Crystal, Space group, Case, Method, Work function φ [eV]
AuAg, R-3m, "(11-20) surface, 8.6 Å film", vdW-DF, 4.50
niobium arsenide, I41md, "(1 1 0) surface, 4.9 Å film", PBEsol, 4.71